α-cristobalite SiO2(101) with 4.9 single silanols per nm², band of the Si-O stretch of OH bonded to Si (mixed with the bend of OH bonded to Si; motion of the slab's own bonds; 5 modes per cell) at the reacting site before the step O-H* + SiH3(NiPr2) → O-SiH3* + HNiPr2, 1.6 nm² cell | rev-vdW-DF2 (remark: such values missed their lab check in r2SCAN+rVV10) | harmonic wavenumber (intensity-weighted mean) 894 cm-1
pristine Ru(0001), band of the symmetric C-H stretch of CH2 bonded to C and three Ru (one mode per cell) at the reacting site after the step ZnEt* → Zn* + Et* (earlier: ZnEt2 dissociates at its bond to Et), cell covering 1.0 square nanometres | PBEsol (remark: such values missed their lab check in r2SCAN+rVV10; the product may have lower forms) | harmonic wavenumber 2167 cm-1
AlN(10-10), with one NH2 on each top Al and one H on each top N, band of the bend of NH bonded to three Al (the 3rd highest in wavenumber of 4 such; 2 modes per cell) at the reacting site before the step N-H* + N-Hf(NH2)3* → (N)2Hf(NH2)2* + NH3 (earlier: HfCl4 binds at N-H and loses Cl as HCl, then NH3 replaces the grafted group's Cl with NH2, releasing HCl (three times)), 0.9 nm² cell | rev-vdW-DF2 | harmonic wavenumber (intensity-weighted mean) 913 cm-1
cubic (zinc-blende) ZnS(110) with H2S adsorbed two-thirds molecularly and one-third dissociatively as SH and H, at one molecule per surface Zn site, band of the skeletal bend at Mo bonded to Cl, two O and S (one mode per cell) at the reacting site after the step S-H* + MoO2Cl2 → S-MoO2Cl* + HCl, cell covering 1.2 square nanometres | r2SCAN+rVV10 (remark: the product may have lower forms) | harmonic wavenumber 329 cm-1 | harmonic wavenumber with D in place of H 328 cm-1
amorphous InGaZnO4 slab bearing 6.9 OH per square nanometer of surface, band of the O-H stretch of weakly hydrogen-bonded OH bonded to Ga and In (one mode per cell) at the reacting site after the step O-H* + O-Si(SiCl3)Cl2* → (O)2Si(SiCl3)Cl* + HCl (earlier: Si2Cl6 binds at O-H and loses Cl as HCl; SiCl3 = trichlorosilyl), cell covering 1.2 square nanometres | r2SCAN+rVV10 (remark: such values missed their lab check in r2SCAN+rVV10; one small patch, and a learned potential made the glass; the product may have lower forms) | harmonic wavenumber 3715 cm-1 | harmonic wavenumber with D in place of H 2704 cm-1
cubic Y2O3 (Ia-3), Ge on Y's site next to N on O's site, charge +1, C1 symmetry, local vibrational mode: the 3rd highest of 4 | RPBE at r2SCAN's lattice (remark: its lab check passed, but had no case like this; may lie within the host's longitudinal optical band) | harmonic wavenumber 621 cm-1
Ir(111), with a quarter layer of O in fcc hollows (2×2), band of the C-C stretch of CH bonded to two C and Ru (mixed with the bend of CH bonded to two C and Ru; the higher in wavenumber of 2 such; 2 modes per cell) at the reacting site after the step RuCp2 → Ru(C5H5)* + C5H5*, 1.0 nm² cell | PBEsol (remark: such values missed their lab check in r2SCAN+rVV10; the product may have lower forms) | harmonic wavenumber (intensity-weighted mean) 1354 cm-1
GaN(10-10) (bare), band of the antisymmetric C-H stretch of CH3 bonded to N (mixed with the symmetric C-H stretch of CH3 bonded to N; the 3rd highest in wavenumber of 3 such; one mode per cell) at the reacting site after the step Hf(NMe2)4 → Hf(NMe2)3* + NMe2*, cell covering 1.0 square nanometres | PBEsol (remark: the product may have lower forms) | harmonic wavenumber 2877 cm-1
zinc-blende GaAs (F-43m), Be on Ga's site next to Se on As's site, charge 0, C3v symmetry, local vibrational mode: the highest of 2, 2-fold degenerate | PBEsol at r2SCAN's lattice | harmonic wavenumber (64-site cell, one k-point) 489 cm-1
bare Mo(110), band of the antisymmetric N-C stretch of CH3 bonded to N (mixed with the rock of CH3 bonded to N; one mode per cell) at the reacting site after the step SiMe3(NMe2) → SiMe3* + NMe2*, 1.1 nm² cell | PBEsol (remark: such values missed their lab check in r2SCAN+rVV10; the product may have lower forms) | harmonic wavenumber 1104 cm-1
(-111) facet of monoclinic HfO2 hydroxylated to 2.3 terminal and 2.3 bridging OH sites per nm², band of the symmetric C-F stretch of CF bonded to C and two F (mixed with the skeletal bend at C bonded to C and two O; C-C stretch of C bonded to C and two O; one mode per cell) at the reacting site after the step OH* + CF3COOH → O2CCF3* + H2O, cell covering 1.3 square nanometres | r2SCAN+rVV10 (remark: such values missed their lab check in r2SCAN+rVV10; the product may have lower forms) | harmonic wavenumber 851 cm-1 | harmonic wavenumber with D in place of H 851 cm-1
bixbyite indium sesquioxide (Ia-3, #206), C-F pair (CO–FO), charge -1, C1 symmetry, local vibrational mode: the highest of 3 | PBEsol at r2SCAN's lattice (remark: its lab check passed, but had no case like this) | harmonic wavenumber 724 cm-1
β-Si3N4(10-10) covered with NH2 (4.5 nm⁻²) and NH (4.5 nm⁻²), band of the Si-N stretch of NH bonded to Hf and Si (one mode per cell) at the reacting site after the step N-H* + Hf(NMe2)4 → N-Hf(NMe2)3* + HNMe2, cell covering 1.3 square nanometres | PBEsol (remark: such values missed their lab check in r2SCAN+rVV10; the product may have lower forms) | harmonic wavenumber 889 cm-1
(2×1)-reconstructed Si(100) surface with each dimer atom capped by a single H, band of the rock of CH2 bonded to C and N (mixed with the rock of CH3 bonded to C; 6 modes per cell) at the reacting site after the step Si-H* + Hf(NEt2)4 → Si-Hf(NEt2)3* + HNEt2, cell covering 1.2 square nanometres | PBEsol (remark: the product may have lower forms) | harmonic wavenumber (intensity-weighted mean) 759 cm-1
otherwise H-covered Si0.75Ge0.25(001)-2×1, band of the Si-Si stretch of SiH3 bonded to Si (mixed with the motion of the slab's own bonds; 2 modes per cell) at the reacting site after the step Si2H6(g) → SiH3* + SiH3* (at the two atoms of one dimer (bare Si and bare Si)), 2.4 nm² cell | rev-vdW-DF2 (remark: the product may have lower forms) | harmonic wavenumber (intensity-weighted mean) 450 cm-1
4H-carborundum, Mg-C pair (Mg_Si–C_i), 4H polytype, charge +1, Cs symmetry, local vibrational mode: the 3rd highest of 8, mostly of atoms other than the defect's C and Mg | PBEsol at r2SCAN's lattice (remark: may lie within the host's longitudinal optical band) | harmonic wavenumber 964 cm-1